Simulation summary

We ran PET-OMAD-S (machine-learned potential) on hcp osmium (+1.5% shear strain between [0001] and [1-100]) and found that its total energy per atom referenced to zero strain is 2.085 meV per atom and its shear stress is 3.196 GPa.
We ran r2SCAN on B1 lithium fluoride (+1% uniaxial strain along [001]) and found that its total energy per atom referenced to zero strain is 0.108 meV per atom and its σ (uniaxial, tension positive) is 1.351 GPa.
We ran rigid-ion Morse (force field) on antifluorite lithium oxide (-1% biaxial strain in the (001) plane) and found that its total energy per atom referenced to zero strain is 0.885 meV per atom and its average in-plane normal stress (+ tensile, − compressive) is -1.731 GPa.
We ran MEAM (force field) on CsCl-type MgY (+2.4% uniaxial strain along [110]) and found that its total energy per atom referenced to zero strain is 2.805 meV per atom and its σ (uniaxial, tension positive) is 1.410 GPa.
When ordered ZnS0.5Te0.5 [P3m1, No. 156] (+2% biaxial strain in the (0001) plane) is calculated with Stillinger-Weber (force field), the total energy per atom referenced to zero strain is 11.19 meV per atom and the average in-plane normal stress (+ tensile, − compressive) is 3.483 GPa.
We ran LDA on rock-salt strontium sulfide [Fm-3m, No. 225] (+2.4% uniaxial strain along [111]) and found that its total energy per atom referenced to zero strain is 2.978 meV per atom and its σ (uniaxial, tension positive) is 1.736 GPa.
We ran GFN1-xTB (tight binding) on ordered Sn0.25Si0.75 [P3m1, No. 156] (-1% biaxial strain in the (0001) plane) and found that its total energy per atom referenced to zero strain is 2.176 meV per atom and its average in-plane normal stress (+ tensile, − compressive) is -1.492 GPa.
When MgCdS2 [P3m1] (+3% uniaxial strain along [0001], other dimensions held) is calculated with RPBE, the total energy per atom referenced to zero strain is 5.493 meV per atom and the σ (uniaxial, tension positive) is 2.285 GPa.